Computed values

[r2SCAN] Bi₂ClTe [R3̄m, rhombohedral], temperature: 300, doping: 20: computed band gap with SOC (negative for band overlap) = 0.00 eV
[r2SCAN's bands with HSE06's correction to the gap (with spin-orbit coupling)] tetragonal InSe₂Tl [I4/mcm, tetragonal], temperature: 600, doping: 19: computed band gap with SOC (negative for band overlap) = 0.88 eV
[r2SCAN's bands with HSE06's correction to the gap (with spin-orbit coupling)] BrClS₂Sc₂ [Pmm2, orthorhombic]: computed band gap with SOC (negative for band overlap) = 3.00 eV